Calculated properties

When SrAg2In6 (P4/mmm) is calculated with r2SCAN, the ε″ (interband, 3 eV) is 7.5 and the ε″ (interband, 5 eV) is 1.7.

We ran r2SCAN on Ba2ScTeO6 (Fm-3m, No. 225) and found that its ε″ (interband, 0.5 eV) is 0.00, its ε″ (interband, 0.75 eV) is 0.00, its ε″ (interband, 1 eV) is 0.00, its ε″ (interband, 1.25 eV) is 0.00, its ε″ (interband, 1.5 eV) is 0.00 and its ε″ (interband, 2 eV) is 0.00.

We ran r2SCAN on CaPt2Si (P6222) and found that its ε″ (interband, 3 eV) is 12 and its ε″ (interband, 5 eV) is 6.3.

We ran r2SCAN on Y2BiTeO8 (Cmmm, No. 65) and found that its ε″ (interband, 0.5 eV) is 0.00, its ε″ (interband, 0.75 eV) is 0.00, its ε″ (interband, 1 eV) is 0.01, its ε″ (interband, 1.25 eV) is 0.14, its ε″ (interband, 1.5 eV) is 0.41 and its ε″ (interband, 2 eV) is 0.70.

We ran r2SCAN on YHfCo2 (P4/mmm, No. 123) and found that its ε″ (interband, 3 eV) is 15 and its ε″ (interband, 5 eV) is 11.

We ran r2SCAN on Ti3Ru4Zn (P4/mmm, No. 123) and found that its ε″ (interband, 3 eV) is 29 and its ε″ (interband, 5 eV) is 12.

We ran r2SCAN on Ti5Ir6Zn (Immm, No. 71) and found that its ε″ (interband, 0.5 eV) is 35, its ε″ (interband, 0.75 eV) is 27, its ε″ (interband, 1 eV) is 20, its ε″ (interband, 1.25 eV) is 22, its ε″ (interband, 1.5 eV) is 25 and its ε″ (interband, 2 eV) is 30.

When Sc4AgAl12 (Im-3m, No. 229) is calculated with r2SCAN, the ε″ (interband, 3 eV) is 20 and the ε″ (interband, 5 eV) is 9.6.

When ZrAg2Au (I-4m2, No. 119) is calculated with r2SCAN, the ε″ (interband, 3 eV) is 8.6 and the ε″ (interband, 5 eV) is 9.6.

When BaCu3As2 (C2/m) is calculated with r2SCAN, the ε″ (interband, 0.5 eV) is 27, the ε″ (interband, 0.75 eV) is 15, the ε″ (interband, 1 eV) is 9.2, the ε″ (interband, 1.25 eV) is 5.3, the ε″ (interband, 1.5 eV) is 5.8 and the ε″ (interband, 2 eV) is 9.2.

We ran r2SCAN on Ti2MnFe (Fm-3m, No. 225) and found that its ε″ (interband, 0.5 eV) is 41, its ε″ (interband, 0.75 eV) is 28, its ε″ (interband, 1 eV) is 17, its ε″ (interband, 1.25 eV) is 14, its ε″ (interband, 1.5 eV) is 16 and its ε″ (interband, 2 eV) is 15.

We ran r2SCAN on Sc3BSb (Pm-3m, No. 221) and found that its ε″ (interband, 3 eV) is 21 and its ε″ (interband, 5 eV) is 9.5.

We ran r2SCAN on MgRhAgIn (F-43m, No. 216) and found that its ε″ (interband, 0.5 eV) is 46, its ε″ (interband, 0.75 eV) is 18, its ε″ (interband, 1 eV) is 6.5, its ε″ (interband, 1.25 eV) is 3.6, its ε″ (interband, 1.5 eV) is 5.1 and its ε″ (interband, 2 eV) is 7.5.

When VCr3 (Cmcm, No. 63) is calculated with r2SCAN, the ε″ (interband, 0.5 eV) is 37, the ε″ (interband, 0.75 eV) is 12, the ε″ (interband, 1 eV) is 8.8, the ε″ (interband, 1.25 eV) is 7.3, the ε″ (interband, 1.5 eV) is 11 and the ε″ (interband, 2 eV) is 34.

We ran r2SCAN on YNi2Al2 (I4/mmm, No. 139) and found that its ε″ (interband, 3 eV) is 11 and its ε″ (interband, 5 eV) is 6.5.

We ran r2SCAN on TaAg2Au8 (Immm, No. 71) and found that its ε″ (interband, 0.5 eV) is 50, its ε″ (interband, 0.75 eV) is 42, its ε″ (interband, 1 eV) is 40, its ε″ (interband, 1.25 eV) is 39, its ε″ (interband, 1.5 eV) is 39 and its ε″ (interband, 2 eV) is 28.

We ran r2SCAN on La2RhZn6 (P-3m1, No. 164) and found that its ε″ (interband, 3 eV) is 12 and its ε″ (interband, 5 eV) is 5.9.

When Ca2Pt4InSn3 (P-4m2, No. 115) is calculated with r2SCAN, the ε″ (interband, 0.5 eV) is 86, the ε″ (interband, 0.75 eV) is 55, the ε″ (interband, 1 eV) is 33, the ε″ (interband, 1.25 eV) is 21, the ε″ (interband, 1.5 eV) is 16 and the ε″ (interband, 2 eV) is 11.

We ran r2SCAN on TiNi9Zn2 (P4/mmm, No. 123) and found that its ε″ (interband, 3 eV) is 15 and its ε″ (interband, 5 eV) is 6.7.

When Mg5ZnIn4 (P4/mmm, No. 123) is calculated with r2SCAN, the ε″ (interband, 0.5 eV) is 53, the ε″ (interband, 0.75 eV) is 18, the ε″ (interband, 1 eV) is 13, the ε″ (interband, 1.25 eV) is 42, the ε″ (interband, 1.5 eV) is 21 and the ε″ (interband, 2 eV) is 26.

We ran r2SCAN on Ta2Cr3Ge (R-3m, No. 166) and found that its ε″ (interband, 3 eV) is 17 and its ε″ (interband, 5 eV) is 12.

We ran r2SCAN+rVV10 on K3In2Bi2 (Immm) and found that its ε″ (interband, 3 eV) is 11 and its ε″ (interband, 5 eV) is 3.6.

We ran r2SCAN+rVV10 on La6Si2PBr3 (C2/m, No. 12) and found that its ε″ (interband, 3 eV) is 9.2 and its ε″ (interband, 5 eV) is 4.8.

When ErAuIn (P-62m) is calculated with r2SCAN, the ε″ (interband, 3 eV) is 17 and the ε″ (interband, 5 eV) is 5.7.